Simulation summary

[r2SCAN] La3 O9 Y1 [P-1, triclinic], (20-1) slab: semilocal ionisation energy = 5.70 eV, semilocal electron affinity = 2.01 eV